DFT results

crystal & symmetry & case & theory & remark & result \\
\hline
Hf(MeCp)2Me(OMe) adsorbed on amorphous SiO2 with 2.1 OSiMe3 and 2.1 OH per nm² & - & coverage 0.69 per nm², intact & r²SCAN+rVV10 & not checked against measurements; one small patch, and a learned potential made the glass; the surface is metastable, as it has a lower form & E_ads (negative for stable adsorption) -1.09 eV \\
Hg3Tl & Pm-3m & r2SCAN structure & r²SCAN + Boltzmann transport with a constant mean free path & this method missed its lab check & weak-field ordinary Hall coefficient at 295 K -6.17 ×10⁻¹⁰ m³/C \\
the gas-phase dissociation MoCp2(OMe) → MoCp2 + OCH3 & - & - & B2GP-PLYP-D3(BJ)//ωB97X-D3(BJ) & not checked against measurements & dissociation energy at 0 K 2.83 eV \\
B19 MoRh & Pmma, no. 51 & geometry optimized at the r²SCAN level, axis convention b < a < c & DFT (PBEsol) & the lattice has imaginary phonons at 295 K in one or more functionals & specific Sharvin conductance, (001) plane 0.943 ×10¹⁵ S/m²; specific Sharvin conductance, (100) plane 1.08 ×10¹⁵ S/m²; specific Sharvin conductance, (010) plane 1.26 ×10¹⁵ S/m²; specific Sharvin conductance, (110) plane 1.29 ×10¹⁵ S/m²; specific Sharvin conductance, (101) plane 1.10 ×10¹⁵ S/m²; specific Sharvin conductance, (011) plane 1.22 ×10¹⁵ S/m² \\
amorphous Ga2O3 & - & Ga atom (with a share of the trapped electrons; neighbours O at 1.94, 1.96, 2.00 and 2.28 Å; nearest metal Ga at 2.54 Å; 1.53 Å from the defect) at an O vacancy (charge 0; the missing O was bonded to 3 Ga; nearest metals Ga at 1.5 Å, Ga at 1.7 Å, Ga at 2.0 Å, Ga at 2.8 Å and Ga at 3.1 Å) & LAK ΔSCF on r²SCAN geometries & not checked against measurements; a learned potential made the glass & XPS chemical shift ΔE_b of the Ga 2p level relative to its mean in the defect-free film -0.36 eV \\
monoclinic HfO2 & P21/c & S on O's site, in its lowest form at each charge & hybrid DFT (HSE06) & not checked against measurements & Ω_rel for q = +2 with E_F at the valence-band maximum 7.0 Å3; relaxation volume (charge state +2, electron reservoir at the CBM) 7.1 Å3; formation energy shift per percent of tensile biaxial (001) strain, q = +2, at E_F = E_V -188 meV/%; strain derivative of the defect formation energy under uniaxial tension along [100], charge state +2, Fermi level at the VBM -4 meV/% \\
HfSiO4 & I41/amd, no. 141 & F-for-O substitution neighboring H in an interstitial position (F_O–H_i), charge 0, C1 symmetry, local vibrational mode: the 3rd highest of 4, mostly of atoms other than the defect's H and F, in a phonon gap & DFT (r2SCAN) & its lab check passed, but had no case like this & mode frequency (harmonic) 854 cm⁻¹; harmonic vibrational frequency (96-site supercell, single k-point) 852 cm⁻¹; harmonic frequency with the defect's H replaced by D 845 cm⁻¹ \\
ruthenium vacancy defect in the amorphous phase of Ru70Ta30 & - & arithmetic mean over sites & PBEsol on r²SCAN geometries & not checked against measurements; a learned potential made the glass; sites were chosen for an easy hop of the host's atom & formation energy referenced to bulk Ru 1.97 eV \\
gaseous Sc(SH)2 & - & name: bis(sulfanyl)scandium & ωB97M-V//ωB97X-D3(BJ) & - & contribution of scandium 3d atomic orbitals to the molecular orbital that loses an electron on vertical ionization 49 %; contribution of scandium 4s atomic orbitals to the molecular orbital that loses an electron on vertical ionization 31 %; fraction of the vertically ionized orbital outside the occupied free-atom shells 18 %; r_rms (ionized orbital, vertical ionization) 1.6 Å \\
NH2/NH-terminated a-Si3N4 (4.3 NH2 nm⁻², 4.3 NH nm⁻²) & - & surface N atom (bonded to 4 Si; 4.0 Å below the adsorbate-free surface's top heavy atom) beside reacted NF3 (split into N2 (with N from the slab, with no bond to the surface), 2 × F (on Si) and HF (with H from the slab, with no bond to the surface)), adsorbate coverage of 0.86 per nm² & r²SCAN on r²SCAN+rVV10 geometries & one small patch, and a learned potential made the glass; the surface is metastable, as it has a lower form; other products may be lower & net Bader charge of the nitrogen atom in the ground state -2.36 e; final-state Bader charge of N, including the core-hole charge -1.78 e \\
intermediate in the aqueous oxidation of the Si-Ge bond of Si(GeH3)(OH)2-GeH3 (a cluster model of SiGe) by HO2⁻ & - & 3 further explicit waters, etchant at 1 mol/L, multistep oxidation; at this point: adduct & B3LYP-D4/C-PCM & - & d(Si–Ge) for the bond to the leaving group 2.444 Å \\
the reaction CH2CH* + O* → C2H2* + OH* on Ru(0001) & - & - & r²SCAN+rVV10//rev-vdW-DF2 & the same calculation in rev-vdW-DF2 missed its lab check & E_a relative to separately adsorbed reactants 1.45 eV \\